Formula; Space group; Theory; Remark; Mixing enthalpy with respect to I4/mmm Ca2TeF2 and I4/mmm Ca2SF2 [meV/atom]
Ca4TeSF4; Cmmm; optB88-vdW; doubtful: it includes the strain energy of another functional's geometry; 22.62